Computed values

According to r²SCAN, Li$_2$CdGeO$_4$ [Pmn2$_1$, orthorhombic] has a calculated minimum direct energy gap of 3.25 eV.